First-principles data

Sb substituting for Mg (6-fold site) in alpha-Mg3Bi2 (P-3m1) (1 in 18) was studied in PBEsol, where its cell length a equals 4.690 Å, its cell length c equals 7.330 Å, its mean distance between the dopant and its 6 nearest neighbours equals 3.211 Å and its atomic volume change ΔΩ/Ω<sub>0</sub> equals 1.458 %. Within r2SCAN, zinc replacing aluminum (ZnAl) in Ga<sub>4</sub>Al<sub>2</sub>P<sub>5</sub>N (C2) (1 in every 6 substituted) is found to have a cell length a of 5.274 Å, a b lattice parameter of 15.80 Å, a cell length c of 5.298 Å, an avg. dopant–NN distance of 2.068 Å and an atomic volume change ΔΩ/Ω<sub>0</sub> of -0.038 %. Tungsten replacing titanium (WTi) in TiCo<sub>2</sub>NiSi<sub>5</sub> (Imm2) (1 in every 4 substituted) was studied in PBEsol, where its cell length a equals 3.775 Å, its b lattice parameter equals 11.53 Å, its cell length c equals 5.451 Å, its mean distance between the dopant and its 10 nearest neighbours equals 2.575 Å and its atomic volume change ΔΩ/Ω<sub>0</sub> equals -0.017 %. Within PBEsol, bromine replacing sulfur (BrS) (site 1 of 2) in Mg<sub>4</sub>S<sub>2</sub>SeTe (Imma) (1 in every 8 substituted) is found to have a cell length a of 7.773 Å, a b lattice parameter of 10.94 Å, a cell length c of 7.763 Å, a mean distance between the dopant and its 6 nearest neighbours of 2.949 Å and an atomic volume change ΔΩ/Ω<sub>0</sub> of 2.342 %. Ga substituting for Zn in Cd3ZnSe4 (P-43m) (1 in 4) was studied in r2SCAN, where its cell length a equals 6.044 Å, its mean distance between the dopant and its 4 nearest neighbours equals 2.488 Å and its atomic volume change ΔΩ/Ω<sub>0</sub> equals 1.309 %. Within PBE, InGaAlP<sub>3</sub> (P3m1) is found to have a cell length a of 3.996 Å and a cell length c of 9.807 Å. Within PBE+D3(BJ), ordered In<sub>0.25</sub>Ga<sub>0.75</sub>Se (P3m1) is found to have a cell length a of 3.836 Å and a cell length c of 32.16 Å. Ru<sub>2</sub>Pt (Immm) was studied in PBE, where its cell length a equals 2.725 Å, its b lattice parameter equals 3.825 Å and its cell length c equals 8.281 Å. HfPtSi2 (Pmn21) was studied in PBEsol, where its cell length a equals 4.076 Å, its b lattice parameter equals 5.704 Å, its cell length c equals 5.241 Å, its theoretical density equals 11.71 g/cm3, its average nearest-neighbor distance equals 2.572 Å and its shortest nearest-neighbor distance equals 2.516 Å. Manganese replacing nickel (MnNi) in Co<sub>3</sub>Ni<sub>2</sub>Si<sub>10</sub> (P-1) (1 in every 4 substituted) was studied in LDA, where its cell length a equals 3.743 Å, its b lattice parameter equals 6.477 Å, its cell length c equals 8.390 Å, its mean distance between the dopant and its 8 nearest neighbours equals 2.290 Å and its atomic volume change ΔΩ/Ω<sub>0</sub> equals 0.422 %. Within PBEsol, I substituting for Se (next to 1 Bi and 2 Sb) in a sheet of BiSbSe2Te (1 in 8) is found to have a cell length a of 4.239 Å, a b lattice parameter of 7.285 Å, a thickness t measured between outermost atomic centres of 7.405 Å, a mean distance between the dopant and its 3 nearest neighbours of 3.195 Å and a per-atom area change ΔA/A<sub>0</sub> of 4.650 %. Within PBE, orthorhombic LiNO2 (Imm2) is found to have a cell length a of 3.290 Å, a b lattice parameter of 5.145 Å, a cell length c of 5.055 Å, a theoretical density of 2.055 g/cm3, an average nearest-neighbor distance of 1.521 Å and a shortest nearest-neighbor distance of 1.271 Å. Mercury replacing indium (HgIn) (next to 1 As and 3 P) in InGaPAs (P3m1) (doped with 25% mercury) was studied in PBE, where its cell length a equals 4.092 Å, its cell length c equals 13.77 Å, its mean distance between the dopant and its 4 nearest neighbours equals 2.591 Å and its atomic volume change ΔΩ/Ω<sub>0</sub> equals -0.696 %. Antimony replacing sulfur (SbS) (3-fold site) in Bi<sub>2</sub>S<sub>3</sub> (R-3m) (doped with 4.76% antimony) was studied in r2SCAN+D3(BJ), where its cell length a equals 4.031 Å, its cell length c equals 27.98 Å, its mean distance between the dopant and its 3 nearest neighbours equals 2.986 Å and its atomic volume change ΔΩ/Ω<sub>0</sub> equals 0.651 %. Within PBEsol, ZrWSi<sub>4</sub> (F222) is found to have a cell length a of 4.806 Å, a b lattice parameter of 8.441 Å, a cell length c of 8.672 Å, a theoretical density of 7.314 g/cm3, an average nearest-neighbor distance of 2.551 Å and a mean bond length at the Zr site for 14-fold coordination of 2.874 Å. Silicon replacing phosphorus (SiP) (next to 3 Al and 1 Ga) in Ga<sub>2</sub>AlP<sub>3</sub> (P6<sub>3</sub>mc) (1 in every 18 substituted) was studied in PBEsol, where its cell length a equals 3.840 Å, its cell length c equals 19.11 Å, its mean distance between the dopant and its 4 nearest neighbours equals 2.400 Å and its atomic volume change ΔΩ/Ω<sub>0</sub> equals 0.602 %. Within r2SCAN, silver replacing mercury (AgHg) (site 1 of 2) in ordered Cd<sub>0.2</sub>Hg<sub>0.8</sub>Te (F222) (1 in every 12 substituted) is found to have a cell length a of 6.528 Å, a b lattice parameter of 6.580 Å, a cell length c of 32.66 Å, a mean distance between the dopant and its 4 nearest neighbours of 2.771 Å and an atomic volume change ΔΩ/Ω<sub>0</sub> of -1.099 %. Zn substituting for Li in layered LiTiO2 (R-3m) (1 in 7) was studied in PBEsol, where its cell length a equals 2.883 Å, its cell length c equals 14.95 Å, its mean distance between the dopant and its 6 nearest neighbours equals 2.095 Å and its atomic volume change ΔΩ/Ω<sub>0</sub> equals 1.276 %. Within PBE+D3(BJ), trigonal Se (P3221) is found to have a cell length a of 4.059 Å and a cell length c of 5.136 Å. In experiments on Se (P3221), a = 4.364, c = 4.959 Å (trigonal (A8)). GaGeTe (R-3m) was studied in PBE+D3(BJ), where its cell length a equals 4.068 Å, its cell length c equals 34.64 Å, its theoretical density equals 5.419 g/cm3, its average nearest-neighbor distance equals 2.521 Å and its mean spacing of neighbouring layers equals 11.54 Å. Measurements on GaGeTe (R-3m) find a = 4.05, c = 34.65 Å (rhombohedral) and a density of 5.3 g/cm³ (rhombohedral, directly measured, below X-ray density). Within PBE, PtNiSi<sub>2</sub> (Pmc2<sub>1</sub>) is found to have a cell length a of 3.478 Å, a b lattice parameter of 5.855 Å, a cell length c of 5.407 Å, a theoretical density of 9.350 g/cm3, an average nearest-neighbor distance of 2.338 Å and a shortest nearest-neighbor distance of 2.319 Å. Within r2SCAN, Pb<sub>4</sub>SSe<sub>2</sub>Te (Pmmm) is found to have a cell length a of 4.386 Å, a b lattice parameter of 6.251 Å and a cell length c of 8.791 Å. AgCuAl (P3m1) was studied in PBEsol, where its cell length a equals 2.810 Å and its cell length c equals 6.409 Å. Within PBEsol, Hf<sub>2</sub>GeSiO<sub>8</sub> (I-4) is found to have a cell length a of 4.803 Å and a cell length c of 10.45 Å. Within PBEsol, Pd6Si2Ge (P3) is found to have a cell length a of 6.550 Å and a cell length c of 3.429 Å. NaCl-type LiBr was studied in PBEsol, where its cell length a equals 5.410 Å, its theoretical density equals 3.643 g/cm3, its average nearest-neighbor distance equals 2.705 Å and its mean bond length at the Br site for 6-fold coordination equals 2.705 Å. In the lab, it shows a = 5.5 Å (rock-salt, powder X-ray diffraction) and a density of 3.464 g/cm³ (298 K, given as specific gravity). Within PBE, ordered In<sub>0.75</sub>Ga<sub>0.25</sub>Sb (Cm) is found to have a cell length a of 15.32 Å, a b lattice parameter of 4.629 Å, a cell length c of 7.990 Å and a conventional-cell β of 100.1 deg. Within PBE, CsRbZrCl<sub>6</sub> (F-43m) is found to have a cell length a of 10.57 Å. Antimony replacing tellurium (SbTe) in CdTe (Imm2) (+1% biaxial strain in the (110) plane, 1/16 doping) was studied in PBEsol, where its cell length a equals 4.529 Å, its b lattice parameter equals 4.637 Å, its cell length c equals 6.558 Å, its mean distance between the dopant and its 4 nearest neighbours equals 2.745 Å and its atomic volume change ΔΩ/Ω<sub>0</sub> equals -0.389 %. ordered ZnSe<sub>0.5</sub>Te<sub>0.5</sub> (P3m1) was studied in r2SCAN, where its cell length a equals 4.163 Å and its cell length c equals 6.836 Å. Ni substituting for Li in LiMnF3 (R-3) (1 in 8) was studied in r2SCAN, where its cell length a equals 5.275 Å, its cell length c equals 13.88 Å, its mean distance between the dopant and its 6 nearest neighbours equals 2.161 Å and its atomic volume change ΔΩ/Ω<sub>0</sub> equals 1.910 %. SnNb<sub>2</sub>S<sub>6</sub> (C2/m) was studied in PBE+D3(BJ), where its cell length a equals 11.32 Å, its b lattice parameter equals 3.203 Å, its cell length c equals 10.19 Å, its theoretical density equals 4.681 g/cm3, its average nearest-neighbor distance equals 2.502 Å and its conventional-cell β equals 107.4 deg.